orthorhombic Co3U2Si5 [Ibam] / r2SCAN / largest atomic moment: 1.82 μB / magnetisation: 0.00 T / size of the spin polarisation at Fermi level: 0.0 % / lead of parallel spins over the best other order: -19 meV per magnetic atom
CrHfF6 [I4/mmm] / r2SCAN+U / largest atomic moment: 3.17 μB / magnetisation: 0.00 T / lead of parallel spins over the best other order: -1 meV per magnetic atom
rhombohedral Ba3Fe3O12B2 [R-3m] / r2SCAN+U (remark: the magnetic order is undecided) / largest atomic moment: 3.98 μB / magnetisation: 0.35 T / size of the spin polarisation at Fermi level: 100 % / lead of parallel spins over the best other order: -49 meV per magnetic atom
hexagonal GaMnTi [P-62m] / r2SCAN / largest atomic moment: 3.31 μB / magnetisation: 0.54 T / size of the spin polarisation at Fermi level: 7 % / lead of parallel spins over the best other order: 125.6 meV per magnetic atom
cubic GdRb3O3 [P213] / r2SCAN (remark: the magnetic order is undecided) / largest atomic moment: 6.76 μB / magnetisation: 0.54 T / lead of parallel spins over the best other order: 0.0 meV per magnetic atom
rhombohedral FeO3H3 [R3c] / r2SCAN+rVV10 / largest atomic moment: 3.88 μB / magnetisation: 0.00 T / lead of parallel spins over the best other order: -230 meV per magnetic atom
cubic CdAu2Ce [Fm-3m] / r2SCAN / largest atomic moment: 0.98 μB / magnetisation: 0.15 T / size of the spin polarisation at Fermi level: 16 % / lead of parallel spins over the best other order: 0.0 meV per magnetic atom
VP2O7 [I212121] / r2SCAN+U / largest atomic moment: 0.72 μB / magnetisation: 0.00 T / lead of parallel spins over the best other order: -1 meV per magnetic atom
KCuF3 [P4/mbm] / PBE / largest atomic moment: 0.60 μB / magnetisation: 0.00 T / lead of parallel spins over the best other order: -65 meV per magnetic atom [observed: ordered moment = 0.46 μB (tetragonal polytype, P4/mbm, for Cu)]
LaEuON [P4/mmm] / r2SCAN / largest atomic moment: 6.60 μB / magnetisation: 1.16 T / size of the spin polarisation at Fermi level: 82 % / lead of parallel spins over the best other order: 6 meV per magnetic atom
orthorhombic Fe2O4B [Pnma] / r2SCAN / largest atomic moment: 3.63 μB / magnetisation: 0.00 T / size of the spin polarisation at Fermi level: 0.0 % / lead of parallel spins over the best other order: -108 meV per magnetic atom
Sr2MnOsO6 [I-4] / r2SCAN (remark: the magnetic order is undecided) / largest atomic moment: 3.35 μB / magnetisation: 0.39 T / size of the spin polarisation at Fermi level: 100 %
orthorhombic CrLi2O3 [Immm] / r2SCAN+U / largest atomic moment: 1.81 μB / magnetisation: 0.48 T / size of the spin polarisation at Fermi level: 100 % / lead of parallel spins over the best other order: 6 meV per magnetic atom
cubic CeB3C3 [Pm-3n] / r2SCAN / largest atomic moment: 0.98 μB / magnetisation: 0.20 T
triclinic Ti3Tl4F13 [P1] / r2SCAN+U / largest atomic moment: 0.71 μB / magnetisation: 0.10 T / lead of parallel spins over the best other order: 1 meV per magnetic atom
PbCuF4 [C2/c] / r2SCAN+rVV10 / largest atomic moment: 0.76 μB / magnetisation: 0.00 T / lead of parallel spins over the best other order: -2 meV per magnetic atom
monoclinic TcCuAc2O6 [P21/c] / r2SCAN / largest atomic moment: 1.58 μB / magnetisation: 0.00 T / lead of parallel spins over the best other order: -129 meV per magnetic atom
Li3YCrN3 [R-3] / r2SCAN / largest atomic moment: 1.02 μB / magnetisation: 0.00 T / lead of parallel spins over the best other order: -261.7 meV per magnetic atom
monoclinic VTiLa2O6 [P21/c] / r2SCAN+U / largest atomic moment: 2.04 μB / magnetisation: 0.00 T / lead of parallel spins over the best other order: -18 meV per magnetic atom
tetragonal Pd2NpGe2 [I4/mmm] / r2SCAN / largest atomic moment: 3.84 μB / magnetisation: 0.00 T / size of the spin polarisation at Fermi level: 0.0 % / lead of parallel spins over the best other order: -18 meV per magnetic atom
orthorhombic Mn2YPO [Cmcm] / r2SCAN+rVV10 / largest atomic moment: 3.47 μB / magnetisation: 0.11 T / size of the spin polarisation at Fermi level: 8 %
monoclinic FeLiSiO4 [Pc] / PBE / largest atomic moment: 3.60 μB / magnetisation: 0.00 T / lead of parallel spins over the best other order: -14.2 meV per magnetic atom
orthorhombic CoCeC2 [Amm2] / r2SCAN / largest atomic moment: 0.56 μB / size of the spin polarisation at Fermi level: 55 %
hexagonal ScIBr [P63mc] / r2SCAN+rVV10 (remark: the magnetic order is undecided) / largest atomic moment: 0.54 μB / magnetisation: 0.00 T / lead of parallel spins over the best other order: -1 meV per magnetic atom